Simulation summary

| Formula | Space group | Method | Remark | Result |
|---|---|---|---|---|
| Zr-Hg compound Zr5Hg | P4/mmm, tetragonal | DFT (r2SCAN) | - | lattice constant a 3.196 Å; lattice constant c 13.33 Å; density 8.010 g/cm³; mean distance to the nearest neighbour 3.154 Å |
| Sc-Cu-Al compound ScCu4Al | F-43m, cubic | DFT (r2SCAN) | doubtful | electron-phonon coupling constant λ 0.091; electrons' mean free path at 300 K 27.16 nm |